First-principles data

Q: What does GGA-PBEsol give for HfTaMoS<sub>6</sub> in R3?
A: The total magnetic moment per atom is 0.0 μ_B/atom.